Simulation summary

bare rutile GeO2(110), reaction Ge* + 4 HCOOH(g) → Ge vacancy holding 4 H + Ge(HCOO)4(g) at a top Ge atom (originally bonded to 5 O), 1.43 nm² cell / r2SCAN+rVV10 (remark: this method missed its lab check on which materials etch; sensitive to the slab's thickness) / overall reaction energy, normalised to the number of atoms removed -1.50 eV
amorphous phase of In-Ga-Zn-O with 5:1:3 cation stoichiometry, O atom (bonded to 2 In and 1 Zn; 2.51 Å from the defect) at interstitial H (charge -1; as H on metal; nearest metals In at 1.8 Å, In at 1.9 Å, Zn at 2.7 Å, Zn at 3.4 Å and In at 3.4 Å) / r2SCAN meta-GGA (remark: not checked against measurements; a learned potential made the glass; usually not the lowest form at this charge; includes a lasting rearrangement of the glass; without the cell's charged background, about 0.2 eV higher per unit of positive charge; with the core hole its sign may differ) / ΔE_B(O 1s, initial state) with respect to the pristine-film O average -0.40 eV / initial-state O 1s core-level shift (CLS) from the same atom's binding energy in the pristine structure -0.28 eV
gaseous MeSO3H, name: methanesulfonic acid / binary-encounter-Bethe (BEB) theory on G0W0 levels//ωB97X-D3(BJ) (remark: this method missed its lab check) / maximum total electron ionization cross section σ_max 10.4 Å²
reaction Ru(C6H6)(chd)* → Ru(C6H6)* + chd* on Al/Ru-terminated RuAl(110), chd: 1,3-cyclohexadiene / RPBE//rev-vdW-DF2 (remark: this method puts whole depositions too far uphill) / reaction energy with each species adsorbed separately -1.93 eV
F-terminated α-cristobalite SiO₂(101) (4.9 F nm⁻²), etch step (*O)SiF3 + ClF3(g) → *OClF2 + SiF4(g) (ClF3 breaking the last Si-O back bond; once the site has reacted with 2 HF), computational cell spanning 1.63 nm² in the surface plane / rev-vdW-DF2//r2SCAN+rVV10 (remark: r2SCAN+rVV10 missed its lab check on barriers; a higher saddle may lie on the way; a lower path may exist; other bonds change too; the saddle may be that of another motion) / E_a (from the adsorbed state) 1.03 eV / ΔE‡ measured from the separated reactants 0.59 eV / energy barrier for the back reaction from the adsorbed product complex 1.01 eV / largest forward energy span between any two states of the reaction profile, including desorption 1.03 eV
pristine Ag(111) surface, reaction H2O → OH* + H* (dissociative adsorption), cell cross-section 1.15 nm² parallel to the surface / r2SCAN+rVV10 / zero-point vibrational contribution to the activation energy out of the adsorbed precursor state -0.23 eV / ZPE contribution to the saddle-point energy relative to the separated reactants -0.18 eV / ZPE(adsorbed state before reaction) − ZPE(separated reactants) 0.05 eV / zero-point vibrational energy (ZPVE) correction to the reaction energy of the product relative to the separated reactants -0.13 eV
vacant N site near the interface of SiO₂ on Si₃N₄, interface 1, depth 1.1 Å into a-SiO₂, 3 silicon neighbors / HISS (remark: one site in one model; the defect moves or rebonds away from this site; its rebonding leaves an atom further out short of a bond; not converged with the cell's size; the same calculation in HSE06 missed its lab check) / (+1/0) charge transition level above the VBM of amorphous Si₃N₄ 2.48 eV / (0/-1) charge transition level above the VBM of amorphous Si₃N₄ 3.63 eV
gaseous TeCl(OtBu)⁺, doublet, cation of: (tert-butoxo)chlorotellurium / ωB97X-D3(BJ) / Te–Cl distance 2.254 Å / Te–O distance 1.843 Å / Cl–Te–O angle 105 °
gallium zinc oxide (amorphous, 1 Ga per 2 Zn), Zn atom (bonded to 3 O; to 4 O without the defect; 2.55 Å from the defect) at an O vacancy holding one H (charge +1; as H on metal; the missing O was bonded to 1 Ga and 2 Zn; nearest metals Ga at 1.8 Å, Zn at 1.9 Å, Zn at 2.6 Å, Zn at 3.4 Å and Ga at 3.4 Å) / r2SCAN meta-GGA (remark: such values missed their lab check; a learned potential made the glass) / nuclear quadrupole coupling constant C_Q of ⁶⁷Zn 52.2 MHz / quadrupolar asymmetry parameter η_Q 0.29
lone Al adatom on free-standing phosphorene-like (puckered) monolayer GeS / r2SCAN+rVV10 (remark: the same atoms are lower as another defect; such values missed their lab check) / trap level E_t − E_v (+/0) 1.21 eV / donor ionization energy (+/0) 0.77 eV / ε(+1/0) − E_vac -4.12 eV / acceptor ionization energy (0/−) 1.45 eV / trap depth E_c − E_t (0/−) 0.53 eV / ε(0/-1) − E_vac -3.89 eV
amorphous In-Zn oxide (In:Zn = 1:5), Zn atom (neighbours O at 1.90, 1.90 and 1.91 Å; nearest metal Zn at 2.74 Å; 2.08 Å from the defect) at an O vacancy (charge +2; the missing O was bonded to 4 Zn; nearest metals Zn at 2.0 Å, Zn at 2.1 Å, Zn at 2.3 Å, Zn at 2.5 Å and Zn at 3.3 Å) / r2SCAN meta-GGA (remark: not checked against measurements; a learned potential made the glass; includes a lasting rearrangement of the glass; without the cell's charged background, about 0.2 eV higher per unit of positive charge; with the core hole its sign may differ) / ΔE_B(Zn 1s, initial state) with respect to the pristine-film Zn average 1.12 eV / initial-state Zn 1s core-level shift (CLS) from the same atom's binding energy in the pristine structure 1.16 eV
H elimination from adsorbed Si₃H₈ to adsorbed SiH₃SiHSiH₃ on Si-terminated IrSi(011) (lattice axes b < a < c) carrying 7.6 preadsorbed Si/nm², 1.57 nm² of surface per periodic cell / rev-vdW-DF2 (remark: not checked against measurements) / reaction energy with each species adsorbed separately -1.12 eV
fluorinated monoclinic HfO2(-111), with 18.3 F per nm², band of the Hf-F stretch of F bonded to two Hf (mixed with the antisymmetric Hf-F stretch of F bonded to three Hf; the higher in wavenumber of 2 such; 9 modes per cell), cell covering 1.3 square nanometres / r2SCAN+rVV10 (remark: such values missed their lab check in r2SCAN+rVV10) / ω_harm (lowest mode of the band) 526 1/cm / harmonic vibrational frequency of the band's highest mode 565 1/cm
barium-doped Hf₀.₅Zr₀.₅O₂, antipolar orthorhombic phase (Pbca), 3.12% of cation sites doped, 1.56% of oxygen sites vacant as compensation, epitaxially strained to the (111) plane of the polar phase at -2% biaxial strain, in its own lowest-energy orientation, single Zr₁₆Hf₁₅BaO₆₃ SQS / HSE06 on r2SCAN+rVV10 geometries (remark: not checked against measurements) / computed electronic band gap (counting any defect levels) 5.53 eV
h-BN (P63/mmc), Be on B's site next to N on B's site, at the measured lattice, charge +1, atom: Be with 3 N at 1.52 to 1.62 Å, part of the defect / r2SCAN ΔSCF (remark: such values missed their lab check, which had only other elements; functionals differ on Be's initial-state shifts) / initial-state component of the Be 1s XPS chemical shift, referenced to beryllium substituting for boron in the -1 charge state 2.82 eV / Be 1s XPS shift due to final-state effects (referenced to beryllium substituting for boron in the -1 charge state) -0.04 eV
pristine (1-102) face of the α polymorph of Al₂O₃, ordered monolayer of the alcohol C10H5F17O (R-OH → RO* + H*, R = 1H,1H,2H,2H-perfluorodecyl, H* on a surface anion), 3.08 molecules per square nanometre, with 3 in the computational cell / rev-vdW-DF2 (remark: not checked against measurements) / grafting energy per molecule from the vapour onto the ungrafted surface (favourable when negative) -2.40 eV / ΔE_rxn per unit area (vs uncoated surface + gas, negative if exothermic) -7.4 eV/nm²
aqueous Si–C bond cleavage in the low-k SiCOH model cluster Si(OSiH₃)₂(OH)–CH₃ by H2O with the assistance of ethylenediamine, explicit solvation by 3 further H2O, 1 mol dm⁻³ etchant, by an associative mechanism / ωB97M-V/SMD//B3LYP-D4 (remark: this method missed its lab check) / gas-phase electronic contribution to the activation free energy at 25 °C 78.1 kJ mol⁻¹ / continuum solvation contribution to the Gibbs energy of activation at 25 °C 9.1 kJ mol⁻¹ / zero-point energy contribution to the Gibbs free energy of activation at 25 °C 6.3 kJ mol⁻¹ / ΔH_therm contribution to ΔG‡(25 °C) -2.8 kJ mol⁻¹ / −TΔS‡ at 25 °C 62.3 kJ mol⁻¹
one additional Br atom incorporated in an amorphous Ti₃₇Al₂₇C₃₆ matrix, ensemble mean over cells, highest-energy saddle on the easiest percolating route / r2SCAN meta-GGA (remark: a learned potential made the glass) / bromine–host closest-approach distance 2.41 Å / CN of Br 5
Hf adatom on free-standing O-doped 1H-TaS₂ monolayer (one upper-face S replaced by O) / r2SCAN+rVV10 on rev-vdW-DF2 geometries (remark: this method missed its lab check; noisy, as this method makes the sheet falsely magnetic) / E_bind at the most favourable binding site, free-atom reference, positive when bound 7.74 eV / transition-state energy for penetration relative to the free atom -4.38 eV / ΔE at the most stable site, relative to an adatom on the defect-free sheet -0.71 eV / energy change from an adatom on the pristine sheet to the transition state for crossing the sheet 2.64 eV
RuCp2 adsorbed on fluorinated MgO(111), with 13.1 bridging F per nm², coverage 1.09 per nm², intact / ωB97M-V//r2SCAN+rVV10 (remark: not checked against measurements) / adsorption energy E_ads (negative = exothermic) -0.41 eV
further H atom added to Ir(211) with an existing H coverage of 5.5 atoms nm⁻², 1.09 nm² of surface per periodic cell / rev-vdW-DF2 (remark: this method missed its lab check on clean surfaces) / E_f [reference species: H₂(g)] -0.43 eV / change in adsorption energy relative to the clean surface (positive = weaker binding) 0.33 eV
hydroxylated TiO₂ (anatase) (001), terminal OH density 4.7/nm², band of the torsion of OH bonded to Ti (mixed with the bend of OH bonded to Ti; the higher in wavenumber of 2 such; one mode per cell), cell covering 1.3 square nanometres / rev-vdW-DF2 (remark: such values missed their lab check in r2SCAN+rVV10; the real surface's full reconstruction is left out) / harmonic vibrational wavenumber ν̃ 1017 1/cm
hydrogen-covered Si(001) (2×1 reconstruction, lateral strain −1.5%), neutral In atom on Si's site, calculated in a cell of 2.29 square nanometers / r2SCAN+rVV10 / mean length of the In atom's bonds to the host (in the sixth atomic layer) 2.52 Å / mean length of the In atom's bonds to the host (in the ninth atomic layer) 2.52 Å / mean length of the In atom's bonds to the host (in the top atomic layer, without that site's H) 2.54 Å
β-Ga2O3 (C2/m) with Se on 1.11% of the O sites (6.3×10²⁰ cm⁻³), periodic array of neutral dopants, site beside 3 Ga (1 of them tetrahedral), at the undoped r2SCAN lattice, no spin-orbit coupling / r2SCAN meta-GGA (remark: not checked against measurements) / computed second-lowest gap impurity band, mean position relative to the valence band maximum 0.65 eV / computed minimum energy of the second-lowest defect band within the gap, measured from the valence-band edge 0.55 eV / computed top of the second-lowest impurity band in the gap above the valence band edge 0.76 eV / occupation fraction of the 2nd-lowest gap-state impurity band 100 % / Se-projected weight of the second-lowest impurity band within the bandgap 35 % / Se-neighbor fraction of the second-lowest IB in the gap 8 %
gaseous CF3COMe, name: 1,1,1-trifluoroacetone / G0W0@ωB97X-D3(BJ)//ωB97X-D3(BJ) (remark: not checked against measurements) / E_B of occupied level 17 (numbered from the HOMO, degenerate levels grouped) 41.4 eV
bare (01-12) face of alpha-phase Fe₂O₃, reaction Fe* + SiF4(g) → [1 Si in Fe's place, with 1 F adsorbed]* + FeF3(g) at a top Fe atom (originally bonded to 5 O), simulation cell with a 1.35 nm² cross-section parallel to the surface / HSE06-D3(BJ)//r2SCAN+rVV10 (remark: not checked against measurements; a state may be metastable) / reaction energy of the conversion 1.78 eV
indium gallium oxide (amorphous, 3 In per 1 Ga), O atom (bonded to 4 In at 2.06 to 2.23 Å), defect-free, melt-quenched sample 8 / r2SCAN with semicore states (remark: such values missed their lab check; a learned potential made the glass) / ¹⁷O QCC (C_Q) 2.48 MHz
bare Mo(110) surface, C atom (bonded to 3 H and C; one of 4 alike) of intact adsorbed Hf(NEtMe)4, adsorbate coverage of 0.65 per nm² / PBEsol ΔSCF on r2SCAN+rVV10 geometries (remark: its lab check passed, but had no case like this; a charge-transfer final state, so the main line may lie higher) / C 1s binding energy (referenced to the Fermi level, calibrated to one measured line) 285.36 eV
GaAlSb2 (P-4m2), interstitial B, an ordered alloy / HSE06 hybrid DFT / nearest-neighbour B–Ga distance, charge state -1 2.04 Å
monoclinic zirconia, Ga replacing Zr, charge +1, spin 1, about C1 symmetry, nucleus: O with 1 Ga at 1.98 Å and 3 Zr at 2.24 to 2.41 Å, 2.86 Å from the atom with the most spin / HSE06 hybrid DFT (remark: a lower, rearranged state exists) / isotropic ¹⁷O hyperfine constant A_iso -3.44 MHz / uniaxial hyperfine constant b of the oxygen-17 nucleus (A∥ = a + 2b) -4.17 MHz / ¹⁷O quadrupolar coupling constant C_Q -2.82 MHz / electric field gradient asymmetry parameter 0.30 / atomic spin population (Voronoi partitioning) 0.053 electrons / s-projected spin magnetization within the atom's PAW sphere 0.001 electrons
H-covered Si(110) (one H on each first-layer Si) after incorporating 0.8 HCl units per nm² of surface, recoil ejection of SiCl from the surface, COM kick to SiCl along the outward normal, 3 Si-Si bonds to slab, group's Si at depth 2.59 Å from topmost atom, A_cell = 1.25 nm², T = 0 K / r2SCAN molecular dynamics (remark: not checked against measurements) / estimated asymptotic outward kinetic energy of SiCl for an initial recoil energy of 10.49 eV 0.05 eV / estimated asymptotic outward kinetic energy of SiCl for an initial recoil energy of 11.07 eV 0.70 eV / estimated asymptotic outward kinetic energy of SiCl for an initial recoil energy of 12 eV 1.82 eV
Ni at the symmetric tilt GB in hcp Ru with boundary plane (11-23) and tilt axis [1-100], GB solute coverage = 1.21 atoms nm⁻² / r2SCAN meta-GGA (remark: this method missed its lab check) / E_seg at the most stable site (reference: most stable site in bulk Ru, negative = bound) -0.38 eV